Calculated properties

Crystal & Space group & Theory & Remark & Result \\
\hline
TlV5Se8 & Cm & r2SCAN+rVV10 & - & crystallographic density D$_x$ 6.25 g/cm3; decomposition energy (negative if stable) 2 meV/atom; cohesive energy E$_c$ 4.43 eV/atom \\
tetragonal Zr$_4$Cu$_3$As$_8$ & P$\bar{4}$2m & r2SCAN & - & heat of formation -0.7 eV/atom \\
hexagonal Hf$_3$GaC$_2$ & P6$_3$/mmc & PBEsol & - & volume 15 Å³/atom \\
Sc2Hf3N4 & P-3m1 & r2SCAN & - & surface energy γ of the lowest-energy face in its most stable termination at the nitrogen-rich limit 1.59 J m-2; Φ (lowest-energy face, lowest-energy termination, N-rich limit) 2.90 eV \\
CaTaN2 & R-3m & r2SCAN & - & volume 12 Å³/atom \\
Zn8Ti7VN16 & P1 & r2SCANh & the magnetic order is undecided & net magnetization 0.0 μB per atom \\
orthorhombic CdAlSbS & Pca2$_1$ & r2SCAN+rVV10 & - & volume 27 Å³/atom \\
NaLi2BO3 & Pmmn & r2SCAN & - & compression modulus 58 GPa \\